Computed values

Crystal & Space group & System & Functional & Remark & Result \\
\hline
Cd5S3SeTe & Imm2 & at 2 GPa & HSE06+D3(BJ) & - & theoretical band gap 1.4 eV \\
AlNiY2O6 & R-3 & - & SevenNet-0 (machine-learned potential) & without LO-TO splitting & highest zone-center phonon frequency 592 cm⁻¹ \\